Simulation summary

| Crystal | Space group | Case | Theory | Remark | Computed energy band gap [eV] | expt. |
|---|---|---|---|---|---|---|
| rhombohedral KNbO3 | R3m | - | GW (G0W0 from r2SCAN) | - | 3.7 | - |
| Co1 In2 | P4/mmm | - | HSE06 | - | 0.0 | - |
| SnMgSe2 | P63mc | -0.8% uniaxial strain along [1-100] | r2SCAN+rVV10 | - | 1.1 | - |
| ZrNbW2Ge2 | P4mm | on the lattice of ZrNbV2Ge2 | HSE06 | - | 0.0 | - |
| α′-Ag3In | - | - | r2SCAN-L | - | 0.0 | - |
| C1 In1 Ir1 Ni2 | P4/mmm | - | HSE06 | - | 0.0 | - |
| As3 B4 In1 P1 Sb1 | P1 | - | GW (G0W0 from HSE06) | - | 1.6 | - |
| Hf1 Te1 | P-6m2 | - | PBEsol | - | 0.0 | - |
| BaZnAl3 | I4mm | - | HISS | - | 0.0 | - |
| PbSi3CGe3 | Pmm2 | +1.2% biaxial strain in the (100) plane | HSE06 | doubtful | 0.3 | - |
| Au1 La1 S2 | C2/m | - | GW (G0W0 from r2SCAN) | - | 2.7 | - |
| Sn2ZrF8 | C2/m | - | HSE06 | - | 5.0 | - |
| Al1 Cu1 Ni1 Zr1 | P6_3mc | - | HSE06 | - | 0.0 | - |
| Al1 Cu1 Pt2 | P4/mbm | same cell size and shape as Pt2PdAl | HSE06 | - | 0.0 | - |
| SrHgSn | P63mc | - | HSE06 | - | 0.0 | - |
| As1 F4 Rb1 | C2 | - | r2SCAN | - | 5.2 | - |
| Ag2 Al3 Cu3 | R32 | same cell size and shape as Ag2Zn3Al3 | HSE06 | - | 0.0 | - |
| Ba2RuRhPb2 | P-4m2 | - | HSE06 | - | 0.0 | - |
| Br5 Cl1 N2 Y4 | Cm | - | HSE06 | - | 3.0 | - |
| TiMoSSe3 | P3m1 | +1.6% biaxial strain in the (0001) plane | HISS | doubtful | 0.2 | - |
| In6N2P3As | P3m1 | - | HSE03 | - | 0.0 | - |
| Ba1 O6 Sb2 | P4/mmm | (001) in-plane biaxial strain of -1% | MS1 | - | 0.0 | - |
| fluorite-type PtSn2 | - | (110) in-plane biaxial strain of +2.4% | optB88-vdW | - | 0.0 | - |
| theta-Al2O3 | - | under uniaxial strain of +0.8% in the [100] direction | r2SCAN | - | 5.5 | unstrained Al2O3 (θ, C2/m): band gap = 7.4 eV |
| Sc2ZrO | P63/mmc | - | r2SCAN | - | 0.0 | - |
| Al1 Cu1 Ga1 Zr1 | Pmmm | - | HSE12s | - | 0.0 | - |
| La1 O1 Sn1 | P4/nmm | - | HISS | - | 0.0 | - |
| Bi2 Ni1 | C2/m | at 0.5 gigapascals | LDA | - | 0.0 | - |
| Ca3 N1 Sb1 | Pm-3m | at 4.5 gigapascals | GLLB-SC | - | 1.4 | - |
| Au2 Cs1 Rb1 Se2 | Amm2 | - | DSH | - | 3.5 | - |
| YLuInO2 | I4mm | - | HSE06 | - | 0.0 | - |
| K2BaPtO4 | I-4m2 | - | HSE03 | doubtful | 0.2 | - |